Computed values

| Formula | Space group | Case | Method | Remark | Substitution energy [eV] |
|---|---|---|---|---|---|
| IrSr4O6 | R-3c, rhombohedral | Ni atom occupying an Ir lattice site (Ni_Ir), 1 in 4 | GGA-PBEsol | - | 0.32 |
| Y2Ge | P31m, trigonal | Pb atom occupying a Ge lattice site (Pb_Ge) (site 2 of 2), 1 in 9 | MS-PBEl | doubtful: it includes the strain energy of another functional's geometry | 0.41 |